r2SCAN+rVV10 gives a single Ru adatom on the Cu(100) surface whose outermost layer is one-quarter Au (remark: the added element's arrangement is assumed) a nearest-neighbor Cu distance at the saddle point of the minimum-barrier hop of 2.30 angstrom, a transition-state height above the clean surface's topmost atom, for the lowest-barrier hop of 1.55 angstrom, a Bader charge at the saddle point for the most favorable hop of 0.20 e and an absolute Hirshfeld spin moment of the adatom at the saddle point of the easiest hop of 2.59 μB.